rev-vdW-DF2 with HSE06 band edges run on orthorhombic Sb₂S₃, interstitial cobalt, chemical potentials referenced to the elemental phases (remark: a lower state may be missing; not checked against measurements) finished: formation energy (EF = Eg/2) = 0.82 eV, most stable charge state with the Fermi level at midgap = 1 e
r2SCAN with HSE06 band edges run on orthorhombic ordered Mg₀.₅Zn₀.₅O (space group Pmc2₁), substitutional cerium on the zinc site, ordered alloy, chemical potentials referenced to the elemental phases (remark: an unsure finite-size correction; not checked against measurements) finished: formation energy (EF = Eg/2) = -4.05 eV, most stable charge state with the Fermi level at midgap = 2 e